Simulation summary

vacancy-compensated Ga-doped Hf0.5Zr0.5O2 (monoclinic, P21/c) with 6.25% Ga on cation sites and 1.56% vacancies on O sites, epitaxially strained to the (001) plane of the polar phase at +1% biaxial strain, in its own lowest-energy orientation, single Hf15Zr15Ga2O63 SQS | DFT-LDA (remark: not checked against measurements) | smallest pseudocubic lattice constant 5.035 Å | pseudocubic lattice parameter bpc, with apc ≤ bpc ≤ cpc 5.118 Å | longest edge of the pseudocubic cell 5.237 Å